DFT results

Calculations on AsSe2 (space group C2/m) with rVV10 yield a lowest optical phonon at the zone centre (negative if imaginary) of -69.51 cm⁻¹.
Calculations on In2TlAl2Sb5 (space group Imm2) with GGA-PBEsol yield a lowest optical phonon at the zone centre (negative if imaginary) of 24.01 cm⁻¹.